{"compound": "PbSi5C4Ge2", "space_group": "P3m1", "method": "r²SCAN", "V/N [Å3/atom]": 14.8}
{"compound": "Tl2ThSnS4", "space_group": "P2/m", "method": "PBEsol", "remark": "doubtful", "average high-frequency dielectric constant": 10.24, "mean long-wavelength refractive index": 3.199}
{"compound": "ordered Nb0.25Ta0.75", "space_group": "Immm", "system": "at 8 GPa", "method": "PBEsol", "calculated band-gap energy [eV]": 0.00}
{"compound": "Zr2GeSi2", "space_group": "C2/c", "method": "PET-OMat-S (machine-learned potential)", "remark": "without LO-TO splitting", "top zone-centre optical mode [cm-1]": 325}